DFT results

| Crystal | Symmetry | Theory | Remark | Magnetization M [μ_B/atom] |
|---|---|---|---|---|
| stannite Cu$_{2}$ZnSiTe$_{4}$ | No. 121 | r2SCAN+rVV10 | - | 0.00 |
| Ga2Te2S | Imm2 | r2SCAN+rVV10 | - | 0.00 |
| Co2 Fe1 Sn2 | No. 51 | r2SCAN | - | 0.91 |
| O6 Sc2 Te1 | No. 150 | r2SCAN | - | 0.00 |
| HoTiTaO6 | P21/c | r2SCAN | 4f moments left out | 0.00 |
| Mg2 Mn1 Nb2 O8 | No. 15 | r2SCAN | - | 0.00 |
| P1 Ti1 | No. 225 | r2SCAN | - | 0.00 |
| Cu7 Li3 P4 | No. 160 | r2SCAN | - | 0.00 |
| diopside (CaMgSi2O6) | C2/c | r2SCAN | - | 0.00 |
| Bi1 Cd1 Cl1 O2 | No. 11 | r2SCAN+rVV10 | - | 0.00 |
| Zr8Ge7SiO32 | I-4 | HSE06 | - | 0.00 |
| Hf4 N5 Nb1 | No. 194 | r2SCAN | - | 0.00 |
| C1 Hf1 N1 Ti1 | No. 160 | r2SCAN+rVV10 | - | 0.00 |
| ordered Mg$_{0.5}$Cd$_{0.5}$Se | No. 122 | r2SCAN+rVV10 | - | 0.00 |
| Y4Mg3Sn | R-3m | r2SCAN+rVV10 | - | 0.00 |
| Co1 Pd2 Te2 | No. 72 | r2SCAN | the magnetic order is undecided | 0.00 |
| Co4 Ge6 In1 | No. 121 | r2SCAN | - | 0.00 |
| Na2 O1 Sb2 Ti2 | No. 139 | r2SCAN+rVV10 | - | 0.00 |
| Fe1 Ni2 O6 Sb1 | No. 146 | r2SCAN | - | 0.00 |
| B2 Ni1 Ti2 | No. 65 | r2SCAN | the magnetic order is undecided | 0.00 |
| β-SiB$_{3}$ | - | r2SCAN+rVV10 | - | 0.00 |
| CaZr3N4 | I4/mmm | r2SCAN+rVV10 | - | 0.00 |
| Bi3 Ni1 | No. 204 | r2SCAN+rVV10 | - | 0.00 |
| Mo1 O28 Ti4 V7 | No. 1 | HSEsol | - | 0.03 |
| YPd2Al | P63/mmc | r2SCAN | - | 0.00 |
| As4 Ba3 Sn2 | No. 14 | r2SCAN+rVV10 | - | 0.00 |
| ordered Sn$_{0.8}$Ge$_{0.2}$Te$_{0.8}$Se$_{0.2}$ | No. 160 | r2SCAN | - | 0.00 |
| K3 O12 Ta4 | No. 229 | r2SCAN | the magnetic order is undecided | 0.05 |
| La1 Nb8 O32 Pr7 | No. 5 | r2SCAN | 4f moments left out | 0.00 |
| Sc2TaC2 | C2/c | r2SCAN | - | 0.00 |
| Ag3 As1 Se3 | No. 161 | r2SCAN | - | 0.00 |
| SiAs2Te4 | R-3m | r2SCAN | - | 0.00 |